Calculated properties

compound, space group, case, method, result
monoclinic zirconium titanium nitride (ZrTi6N7), No. 12, (001) plane strained biaxially by -0.8%, PBEsol, "density of states within about 0.4 eV of the Fermi level 0.389 states/eV per atom; energy relative to the unstrained cell 2.323 meV/atom; mean in-plane stress, positive in tension -4.737 GPa"
Zr3Hf5Si8, Pmm2, at 2 GPa, PBE, density of states within about 0.4 eV of the Fermi level 0.469 states/eV per atom
trigonal ordered PtS0.2SeTe0.8, No. 156, -, LDA, density of states within about 0.4 eV of the Fermi level 0.328 states/eV per atom
hexagonal AlB2As3, No. 187, -, r2SCAN, density of states within about 0.4 eV of the Fermi level 0.246 states/eV per atom